HSE06-D3(BJ)//r2SCAN+rVV10 predicts that the reaction Br* + H* → HBr(g) (recombinative desorption) at neighbouring atoms of two dimers in one row (Si-Br and Si-H) on otherwise H-terminated Si(001)-(2×1) (2.36 nm² supercell) (remark: r2SCAN+rVV10 missed its lab check on barriers) has an activation barrier of 3.01 eV, a reverse barrier (from the adsorbed products) of 0.09 eV and an overall barrier (largest rise from any state to a later one, desorption included) of 3.27 eV.
optB88-vdW//r2SCAN+rVV10 gives the reaction [C5H7O2]* + Ru(EtCp)2 → EtCp* + [C5H7O2]Ru(EtCp)* (Ru(EtCp)2 = bis(ethylcyclopentadienyl)ruthenium) at a full inhibitor layer of acetylacetone (enol) (bound by Hacac + OH* → C5H7O2* + H2O; 3.1 per nm²) on a-Ta2O5 slab with 4.7 surface OH per nm² (surface cell area 1.27 nm²) (remark: not checked against measurements; a higher saddle may lie on the way; crowded by its periodic images; from a constrained structure, not a true saddle; one patch of a glass that a learned potential made; the constraint may raise the top; the slab has a lower form) an activation barrier (from the adsorbed state) of 4.32 eV.
HSE06-D3(BJ)//r2SCAN+rVV10 predicts that the etch step CH3F(g) → CH3 (on 1 O) + F (on 1 Al) (CH3F breaking its C-F bond) on bare (0001) surface of α-Al2O3 (1.37 nm² supercell) (remark: not checked against measurements) has an activation barrier (from the adsorbed state) of 1.34 eV, a transition-state energy (relative to the separated reactants) of 0.35 eV and a reverse barrier of 2.23 eV.
HSE06-D3(BJ)//r2SCAN+rVV10 gives the etch step (*N)Si(OH)3 + HF(g) → *NH + SiF(OH)3(g) (HF breaking the last Si-N back bond; once the site has reacted with 2 H2O) on β-Si3N4(0001) with 6.0 NH2 and 6.0 NH per nm² (1.50 nm² cell) (remark: r2SCAN+rVV10 missed its lab check on barriers; a higher saddle may lie on the way; a lower path may exist) an activation barrier (from the adsorbed state) of 1.40 eV, a transition-state energy (relative to the separated reactants) of 0.56 eV and a reverse barrier (from the adsorbed products) of 2.26 eV.
RPBE//r2SCAN+rVV10 gives the reaction phenol → OPh* + H* (by O-H scission) on bare Ru(0001) (1.01 nm² cell) (remark: r2SCAN+rVV10 missed its lab check on barriers) an activation barrier (from the adsorbed state) of 0.40 eV and a transition-state energy (relative to the separated reactants) of -0.06 eV.
RPBE//r2SCAN+rVV10 gives the reaction SnH3* → SnH* + H2(g) (elimination from an adsorbed fragment; the group's H leaves with one of its own H atoms) at two bonded surface atoms (Ge-SnH3 and Ge-H) on otherwise H-covered Ge(110) (1.36 nm² cell) (remark: not checked against measurements; a higher saddle may lie on the way; the surface rearranged as it relaxed) an activation barrier of 1.36 eV and a reverse barrier (from the adsorbed products) of 1.19 eV.
optB88-vdW//r2SCAN+rVV10 gives the reaction C5H13O3Si* + H* → C5H14O3Si at a full inhibitor layer of trimethoxy(propyl)silane (bound by Si(nPr)(OMe)3 + H* → SiC5H13O2* + CH4O; 2.5 per nm²) on a-HfO2 slab with 6.7 surface OH per nm² (surface cell area 1.19 nm²) (remark: r2SCAN+rVV10 missed its lab check on layers' densities and losses; a higher saddle may lie on the way; one patch of a glass that a learned potential made) an activation barrier of 1.10 eV.
ωB97M-V//r2SCAN+rVV10 gives the reaction O-BCl2* + H2O + H2O → O-BCl(OH)* + HCl + H2O (co-reactant's ligand exchange; following O-H* + BCl3 → O-BCl2* + HCl; the grafted B is bonded to one O of the surface) on α-cristobalite SiO2(101) with 4.9 single silanols per nm² (1.63 nm² cell) (remark: r2SCAN+rVV10 missed its lab check on barriers) an activation barrier (from the adsorbed state) of 0.33 eV, a transition-state energy (relative to the separated reactants) of -1.26 eV, a reverse barrier (from the adsorbed products) of 0.12 eV and an overall barrier (largest rise from any state to a later one, desorption included) of 1.08 eV.
RPBE//r2SCAN+rVV10 predicts that the reaction SiH4(g) + Cl* → SiH3* + HCl(g) (exchange with a surface group; the two bonds swap partners) at a surface Ge atom next to Ge on Si(001)-2x1:Cl (2.36 nm² supercell) (remark: not checked against measurements; other bonds change too) has an activation barrier (from the adsorbed state) of 2.24 eV, a transition-state energy (relative to the separated reactants) of 2.33 eV and a reverse barrier (from the adsorbed products) of 1.11 eV.
rev-vdW-DF2//r2SCAN+rVV10 gives the reaction [C5H7O2]* + Ru(C6H6)(chd) → [C5H7O2]Ru(C6H6)* + chd (Ru(C6H6)(chd) = (benzene)(1,3-cyclohexadiene)ruthenium) at a full inhibitor layer of acetylacetone (enol) (bound by Hacac → C5H7O2* + ½ H2; 3.4 per nm²), less one molecule per cell, on bare TiN(100) surface (surface cell area 1.78 nm²) (remark: not checked against measurements; a higher saddle may lie on the way; from a constrained structure, not a true saddle; its electronic state is in doubt) an activation barrier (from the adsorbed state) of 3.22 eV.
optB88-vdW//r2SCAN+rVV10 predicts that the reaction [C4H9O3P]H* + MoCl5 → [C4H9O3P]MoCl4* + HCl at a full inhibitor layer of butylphosphonic acid (bound by BuPO3H2 → PC4H10O3* + ½ H2; 5.9 per nm²), less one molecule per cell, on clean (110) surface of molybdenum (surface cell area 1.54 nm²) (remark: not checked against measurements; from a constrained structure, not a true saddle; the adsorbed precursor is ionized, so this holds only at about one per cell; the reference layer relaxed to a lower form) has an activation barrier (from the adsorbed state) of 2.79 eV.